DFT results

We ran hybrid DFT (HSE06) on RbCdTiCl6 (Cc) and found that its calculated band gap is 2.73 eV.
We ran DFT (r2SCAN) on FeNiAl2 (P4/mmm) and found that its calculated band gap is 0.00 eV.
When Bi3TaO7 (P-1) is calculated with GW (G0W0 from r2SCAN), the calculated band gap is 3.91 eV.
We ran hybrid DFT (HSE06) on LiHI (Immm) and found that its calculated band gap is 5.61 eV.
When Ba5AgZn4 (P4/mmm) is calculated with DFT (r2SCAN), the calculated band gap is 0.00 eV.
We ran DFT (r2SCAN) on RbHgRu2O8 (C2/m) and found that its calculated band gap is 0.14 eV.
When La2SnF8 (C2/m) is calculated with hybrid DFT (HSE06), the calculated band gap is 5.60 eV.
When TbYbS3 (Cmcm) is calculated with DFT (r2SCAN) (remark: 4f levels left out), the calculated band gap is 0.08 eV.